MgHgGe₂P₄(101) (space group I4̄, #82)
functional: r2SCAN meta-GGA
surface formation energy: 0.81 J m-2

SrNiSn (space group Pnma, #62)
functional: r2SCAN meta-GGA
volume: 23.0 Å³/atom

GeS2 (space group P63mc)
functional: optB86b-vdW
magnetization M: 0.00 μB/atom

CuAu-ordered Ga₂SbAs (space group P4̄m2, #115)
functional: HSEsol
magnetization M: 0.00 μB/atom

NaAgO (space group I4/mmm, #139)
functional: a photodiode's simulation (drift-diffusion, with HSE06's gap and AMSET on r2SCAN's bands)
photodiode f_3dB: 2.34 GHz
efficiency-bandwidth product: 2.34 GHz
saturation current density J_sat: 98.1 A/cm²
quantum efficiency at a wavelength of 355 nm: 100 %

Ho₃Ga₄(112) (space group Immm, #71)
functional: r2SCAN+rVV10
surface formation energy: 1.35 J m-2

ScZr₂Ga₂(210) (space group P4/mbm, #127)
functional: r2SCAN meta-GGA
surface formation energy: 1.81 J m-2

BaV₄O₉ (space group P2/c, #13)
functional: Boltzmann equation in r2SCAN+U
relative contribution of phonon coherences to the lattice thermal conductivity at 300 K (BTE, r2SCAN+U): 11.67 %
mean relative phonon linewidth at 300 K (BTE, r2SCAN+U): 1.83 %

Ba₂SrThTe₇ (space group Imm2, #44)
functional: HSE06 hybrid DFT
calculated electronic band gap: 0.51 eV

barium triselenide (space group P4̄2₁m, #113)
functional: r2SCAN meta-GGA
r2SCAN-calculated ε_inf: 6.96

Hg₂ZnS₃ (space group Cmc2₁, #36)
functional: r2SCAN+rVV10
lattice thermal conductivity along the most conductive direction at 300 K (BTE, r2SCAN): 0.88 W m⁻¹ K⁻¹

ScV₂O₆ (space group P1, #1)
functional: r2SCAN+U
largest atom-resolved magnetic moment: 0.73 μ_B
volume magnetization μ_0M: 0.12 T
energy of the lowest non-ferromagnetic order relative to the ferromagnetic state: 5 meV per magnetic atom